First-principles data

hybrid DFT (HSE06) gives the Pd₂Au₂Bi (100) surface in P4/mbm, #127 (3.6 Å film) (remark: doubtful: it includes the strain energy of another functional's geometry) a surface formation energy of 1.06 J m-2.